Computed values

compound & symmetry & system & method & stiffness matrix element C44 [GPa] & Poisson's ratio ν$_{H}$ in the Hill approximation & polycrystalline longitudinal elastic wave velocity v$_{l}$ [km/s] & transverse acoustic velocity v$_{T}$ in polycrystalline form [km/s] & θ$_{D}$ from elastic constants [K] \\
\hline
MgSb2O6 & P-421m & on the lattice of MgBi2O6 & DFT-PBEsol & 55.09 & 0.192 & 5.596 & 3.454 & 480.1 \\
RbNa$_{2}$Cu$_{3}$P$_{2}$ & R$\bar{3}$m, rhombohedral & - & PET-OMAD-S (machine-learned potential) & 34.03 & 0.234 & 4.111 & 2.422 & 295.9 \\
Fe$_{5}$Pt$_{4}$Ni$_{4}$ & I4/m, tetragonal & - & EAM (force field) & 82.49 & 0.406 & 4.076 & 1.620 & 239.5 \\
Mg3Be3Se5Te & P3m1 & - & PET-OMat-S+D3(BJ) (machine-learned potential) & 16.00 & 0.320 & 4.747 & 2.443 & 290.7 \\